Calculated properties

Q: What does GGA-PBEsol give for L12 Pd₃Cr (ε_biax = +0.8% in the (001) plane)?
A: The net magnetization is 0.00 μB/atom.

Q: What does r²SCAN give for WCrB₄ (P6/mmm)?
A: The net magnetization is 0.40 μB/atom.